DFT (PBE) predicts that SnPb2S3 (space group Immm, No. 71) (+4.5% (001) biaxial strain, out-of-plane dimension fixed) has a lowest optical phonon at the zone centre (negative if imaginary) of -116.4 cm⁻¹.